{"formula": "BaPd", "sg": "#63", "case": "neutral Ba vacancy, under barium-rich conditions", "xc": "r2SCAN meta-GGA", "defect formation energy (no ionic relaxation) [eV]": 3.26, "change in net magnetisation [Bohr magnetons]": 0.0}
{"formula": "Sr₆YAl(BO₃)₆", "sg": "#148", "case": "La substitutional on Sr", "xc": "r2SCAN with HSE06 band edges", "remark": "further charges may be stable", "full width at half maximum of the emission band at room temperature for hole capture at charge -1 [eV]": 1.00}
{"formula": "Na₂PdO₂", "sg": "#71", "case": "Pd vacancy, defect formation energy minimized over growth conditions", "xc": "r2SCAN with HSE06 band edges", "remark": "further charges may be stable", "defect formation energy at mid-gap [eV]": 1.59}
{"formula": "gamma-CoV2O6", "sg": "P-1", "case": "(010) surface, ending in O (out of 3 O) over 2 O (out of 3 O) and V, from the bulk band edges", "xc": "HSE06 hybrid DFT", "EA [eV]": 5.27}
{"formula": "Gd₂CCl₂", "sg": "#164", "xc": "r2SCAN+rVV10", "E_exfol [meV/Å^2]": 14.1, "E_exfol/atom [meV/atom]": 34, "ionisation energy of the monolayer [eV]": 5.95, "electron affinity (EA) of a single layer [eV]": 4.87, "monolayer thickness excluding van der Waals radii [angstrom]": 6.25}
{"formula": "cubic LAO", "sg": "#221", "case": "Laᵢ diffusion, ion charge: 3, path: the easiest", "xc": "r2SCAN on a learned potential's paths", "activation barrier for hopping [eV]": 1.09}
{"formula": "YCo₃P₂", "sg": "#59", "case": "(010) slab, terminated by half a plane of Co over P", "xc": "r2SCAN meta-GGA", "E_vac − EF [eV]": 3.89}
{"formula": "MoTe₀.₅₁₅Se₁.₄₈₅", "sg": "#160", "case": "randomly mixed alloy", "xc": "r2SCAN+rVV10", "energy of mixing [meV/atom]": 11.7, "solid-solution interaction parameter W [eV per shared site]": 0.092, "mass per unit volume [g/cm³]": 6.97, "excess volume relative to Vegard's law [%]": 1.2}